Simulation summary

Ru on a Sc site at the Σ3 (112)[11̄0] symmetric tilt grain boundary of L1_2-ordered Al₃Sc, substituting on the most compressed Sc site, one solute atom per 1.64 nm² by r2SCAN (remark: not checked against measurements) -> energy of the segregated solute minus that of the solute on a substitutional site in bulk Al₃Sc -1.47 eV
Sc-site P at the commensurate Al₃Sc(111)/TaN(0001) heterointerface, with TaN in the WC structure type and Ta-terminated, substituting for Sc 0.7 Å from the interface plane, one solute atom per 0.87 nm², matched at 1:4 surface cells, rotated by 0°, TaN strained by -1.6% and -1.6% by r2SCAN (remark: not checked against measurements; an idealized interface, with no sites tried inside the TaN) -> energy of the segregated solute minus that of the solute on a substitutional site in bulk Al₃Sc -1.29 eV
substitutional Ti on the Al sublattice at the Al₃Sc(111)/bilayer graphene coincidence interface, one solute atom per 0.87 nm², matched at 3:16 surface cells, rotated by 30°, graphene strained by 1.8% and 1.8% by r2SCAN+rVV10 (remark: not checked against measurements; an idealized interface, with no sites tried inside the graphene) -> solute segregation energy to the energetically preferred site from a substitutional site in bulk Al₃Sc (negative if bound) 0.02 eV
Ru substituting for Sc at the coincidence interface of Al₃Sc(111) with N-terminated TiN(111), one solute atom per 0.87 nm², matched at 1:4 surface cells, rotated by 0°, TiN strained by -3.4% and -3.4% by PBEsol (remark: not checked against measurements; an idealized interface, with no sites tried inside the TiN) -> solute segregation energy to the energetically preferred site from a substitutional site in bulk Al₃Sc (negative if bound) -0.42 eV
sulfur substituting for aluminum at the coincidence interface of Al₃Sc(111) with N-terminated wurtzite-type AlN(0001̄), one solute atom per 1.16 nm², matched at 4:13 surface cells, rotated by 13.9°, AlN strained by 3.2% and 3.2% by PBEsol (remark: not checked against measurements; an idealized interface, with no sites tried inside the AlN; the solute relaxes over 1 Å off that site) -> solute segregation energy to the energetically preferred site from a substitutional site in bulk Al₃Sc (negative if bound) -1.72 eV